DFT results

NbCrBa2O6 in P6_3/mmc by r²SCAN -> shear modulus 92 GPa, Young's modulus 228 GPa
RhLuGe in Pnma by r²SCAN+rVV10 -> shear modulus 67 GPa, Young's modulus 175 GPa
NbLaSi3 in P6_3/mmc by r²SCAN -> shear modulus 80 GPa, Young's modulus 196 GPa
copper(II) chromite in I4_1/amd by r²SCAN+U -> shear modulus 83 GPa, Young's modulus 218 GPa
ScTaC in Pmmn by r²SCAN -> shear modulus 86 GPa, Young's modulus 213 GPa
CuZr2As in P2_1/m by r²SCAN -> shear modulus 82 GPa, Young's modulus 205 GPa
MgAg2SiS4 in I-42m by r²SCAN -> shear modulus 18 GPa, Young's modulus 49 GPa
CdPd2Mn in I4/mmm by r²SCAN -> shear modulus 51 GPa, Young's modulus 136 GPa
Bi4O9B2 in P2_1/c by r²SCAN+rVV10 -> shear modulus 38 GPa, Young's modulus 99 GPa
Ra3YB3O9 in R-3 by r²SCAN -> shear modulus 35 GPa, Young's modulus 92 GPa
W3TeO12 in P1 by r²SCAN+rVV10 -> shear modulus 80 GPa, Young's modulus 173 GPa
LaCCl in C2/m by r²SCAN -> shear modulus 12 GPa, Young's modulus 30 GPa